Computed values

DD-PBE0 on HSE06 geometries run on wurtzite GaN (P63mc), Fe on Ga's site, charge 0, spin 5/2, about C3v symmetry, nucleus: Ga with 4 N at 1.95 to 1.96 Å, 5.18 Å from the atom with the most spin finished: CQ(⁶⁹Ga) = 2.10 MHz, integrated spin magnetization in the atom's Voronoi volume = 0.000 electrons